DFT results

| compound | symmetry | functional | remark | mh* (harmonic average over directions) [m0] |
|---|---|---|---|---|
| BaCaZr2O6 | Fm-3m | PBEsol+U | doubtful | 1.240 |